We ran G0W0@r2SCAN on GaPO4 in P21/c (start: r²SCAN, carriers: electrons) and found that its minimum eigenvalue of the G0W0 electron effective mass tensor is 0.52 mₑ, its largest principal electron effective mass (G₀W₀) is 0.54 mₑ, its assured electron density-of-states effective mass (G0W0) is 0.53 mₑ, its electron complexity factor (G0W0) is 1 and its assured electron Fermi-surface complexity factor Nv*K* at the G₀W₀ level is 1. We ran G0W0@r2SCAN on BeSiN2 in P-4m2 (start: r²SCAN, carriers: electrons) and found that its minimum eigenvalue of the G0W0 electron effective mass tensor is 0.30 mₑ, its largest principal electron effective mass (G₀W₀) is 0.42 mₑ, its assured electron density-of-states effective mass (G0W0) is 0.56 mₑ, its electron complexity factor (G0W0) is 1.9 and its assured electron Fermi-surface complexity factor Nv*K* at the G₀W₀ level is 1.9. We ran G0W0@r2SCAN on Zr2O9As2 in Cmce (start: r²SCAN, carriers: electrons) and found that its minimum eigenvalue of the G0W0 electron effective mass tensor is 1.15 mₑ, its largest principal electron effective mass (G₀W₀) is 30.09 mₑ, its assured electron density-of-states effective mass (G0W0) is 2.21 mₑ, its electron complexity factor (G0W0) is 5.3 and its assured electron Fermi-surface complexity factor Nv*K* at the G₀W₀ level is 1.8.